Computed values

According to GGA-PBEsol, LaSc2Al2 [P4/mbm, tetragonal] has a frequency of the lowest Γ-point optical mode (negative values denote imaginary frequencies) of 48.22 cm-1.
At the r2SCAN+SOC level, a substitutional Br impurity at the Te site (BrTe) in Mg3HgTe4 [P-43m, cubic] (1 of 16 replaced) (remark: doubtful: it includes the strain energy of another functional's geometry) shows a substitution energy E_sub of 0.13 eV.
According to B1WC, Na9TaV2Te12 [P3m1, trigonal] has a calculated Eg of 1.13 eV.
At the GGA-PBEsol level, Nb5Ir4Rh [P4/mmm, tetragonal] shows an elastic stiffness c33 of 437.1 GPa, an elastic stiffness c44 of 140.0 GPa, a polycrystalline Poisson's ratio ν (Hill average) of 0.324, a polycrystalline longitudinal sound velocity of 5.400 km/s, a polycrystalline transverse sound velocity of 2.755 km/s and a ΘD (elastic) of 368.5 K.
According to HSE, a substitutional Sb impurity at the Ge site (SbGe) (site 1 of 2) in Al2Ge2O7 [P21/m, monoclinic] (1 of 8 replaced) has a substitution energy E_sub of 2.94 eV.
At the r²SCAN level, a substitutional Ir impurity at the Pt site (IrPt) in PtPd3 [P-6m2, hexagonal] (1 of 9 replaced) shows a length of lattice vector a of 2.754 angstrom, a cell length c of 9.116 angstrom, an avg. dopant–NN distance (12 neighbors) of 2.755 angstrom and a per-atom volume change ΔV/V0 of -0.251 %.
According to r²SCAN, AgNCO [R3m] has a length of lattice vector a of 3.645 angstrom and a cell length c of 15.43 angstrom.
According to GGA-PBEsol, a neutral Sn vacancy in ZnSnSiO5 [Amm2] (48-atom cell) (remark: doubtful) has a total spin moment per cell of 1.979 μ_B.